According to LDA, Na4Y2ScInS8 (C2/m, no. 12) ((100)-plane biaxial strain: +1%) has a calculated lowest direct band-gap energy E_dir of 0.939 eV.